* Ta<sub>3</sub>CuAu<sub>2</sub>Zn<sub>6</sub> in Cmmm: PET-OMat-S (machine-learned potential) bulk modulus 130 GPa
* ScTiTa<sub>2</sub>O<sub>8</sub> in P2: DFT (PBEsol) magnetic moment per atom 0.08 μ_B/atom